DFT results

Formula  System  Method  Remark  Result
the reaction Rh(acac)(CO)2* + O* → Rh(CO)2* + CH3C(O)2CHC(CH3)O* on Rh(111) precovered with 7.6 O per nm²  1.57 nm² cell, acac: acetylacetonate  harmonic transition-state theory on optB88-vdW//rev-vdW-DF2  the same calculation in rev-vdW-DF2 missed its lab check on clean surfaces' barriers; the layer rearranges into a higher form than its reference, and a lower one may exist; the search may have missed a lower arrangement of the layer; the barrier may be too low, as DFT didn't follow the whole path; DFT didn't follow the whole path; may be too fast, as any rise to the separated fragments isn't counted  common logarithm of the rate constant of the forward reaction in s⁻¹ per site, at 200 °C and unit coverages -8.3; common logarithm of the rate constant of the forward reaction in s⁻¹ per site, at 300 °C and unit coverages -4.5; common logarithm of the rate constant of the forward reaction in s⁻¹ per site, at 400 °C and unit coverages -1.8
the reaction SiH2F2* → SiHF2* + H* on Si-terminated C49-TiSi2(021) (axes a < c < b)  -  harmonic transition-state theory on optB88-vdW//rev-vdW-DF2  the same calculation in rev-vdW-DF2 missed its lab check on barriers  log10 k_fwd (s⁻¹) at 200 °C 11.7; log10 k_fwd (s⁻¹) at 300 °C 11.8; log10 k_fwd (s⁻¹) at 400 °C 11.9; log10 of the reverse reaction rate per site in s⁻¹ at unit coverages and 300 °C 4.9; log10 of the fraction of gas-phase collisions with the surface that lead to reaction at 300 °C -2.5